Simulation summary

clean GaSb(110), reaction Be (adatom) + Ga (top layer) → Be (top layer) + Ga (adatom) (incorporation of an adatom), 1.58 nm² cell | r2SCAN+rVV10 (remark: not checked against measurements; includes a rearrangement of the surface) | incorporation energy (negative if favourable) -0.84 eV
clean GaSb(110) surface, reaction Te (adatom) + Sb (top layer) → Te (top layer) + Sb (adatom) (incorporation of an adatom), surface supercell of 1.58 nm² | rev-vdW-DF2//r2SCAN+rVV10 (remark: not checked against measurements) | incorporation energy (negative if favourable) -0.32 eV
clean GaP(110) surface, reaction Be (adatom) + Ga (top layer) → Be (top layer) + Ga (adatom) (incorporation of an adatom), simulation cell of area 1.25 nm² | RPBE//r2SCAN+rVV10 (remark: not checked against measurements) | incorporation energy (negative if favourable) -1.33 eV